CaFeOS (Cmc21), at 2 gigapascals
functional: PBE0
largest local magnetic moment (spin contribution): 3.420 μ_B

cubic tungsten(VI) oxide, ε = +1.6% along [001], all other strain components zero
functional: WC
softest optical mode frequency at q = 0 (negative if unstable): -328.7 cm-1

ErAuH2F2 (R3m)
functional: PBE+D3(BJ)
magnetic moment per atom: 0.47 μ_B/atom

ordered Hg0.5Zn0.5Se (R3m), biaxial ε_∥ = +0.8%, (11-20) plane
functional: LDA
calculated band gap: 0.00 eV

K2SbNbO6 (P4/mmm), at 10 GPa
functional: revPBE
average volume per atom: 12.7 Å3/atom

EuAu2Sn (Fm-3m), under biaxial strain of +2.4% in the (110) plane, other dimensions fixed
functional: PBEsol
remark: doubtful
average DOS within approximately ±0.2 eV of the Fermi level: 1.070 states/eV per atom
spin polarization near E_F: 64.68 %

CuPt-ordered InAs0.5Sb0.5 (R3m)
functional: PBE
average volume per atom: 33.0 Å3/atom

PbCdGeS4 (I-4), biaxial ε_∥ = +1.2%, (001) plane
functional: PBE
E_strain: 0.699 meV/atom
⟨σ_∥⟩ (tension positive): 0.322 GPa

La4LuSc3O12 (P-1), +4.5% shear strain between [010] and [100]
functional: PBE
average electron effective mass: 1.40 m0

CdSnGe2O7 (C2), uniaxial [100] strain of -1%
functional: r2SCAN
average volume per atom: 12.9 Å3/atom

NbSi2C3 (I-4m2)
functional: r2SCAN
a: 3.166 angstrom
lattice parameter c: 13.96 angstrom
volumetric mass density: 4.393 g/cc
mean nearest-neighbor separation: 1.934 angstrom

Ba2ZrSnO6 (Fm-3m)
functional: RPBE
formation energy from the elements: -2.65 eV/atom

Hg2PBr (P3m1), lattice fixed to that of Hg2AsBr
functional: PBEsol
calculated band gap: 0.00 eV

HfVO4 (Pc), +1.5% biaxial strain in the (010) plane, other dimensions held
functional: PBEsol
mean nearest-neighbor separation: 1.911 angstrom
minimum first-shell coordination distance d_min of Hf: 2.043 angstrom
first-shell Hf bond distance (max.): 2.271 angstrom

ordered Ba0.5Sr0.5TiO3 (P4/mmm), lattice fixed to that of BaSrHf2O6
functional: PBEsol
average electron effective mass: 0.62 m0

Al3GaN4 (Pm-3m)
functional: PET-OMat-S (machine-learned potential)
remark: without LO-TO splitting
highest optical phonon frequency at Γ: 658 cm-1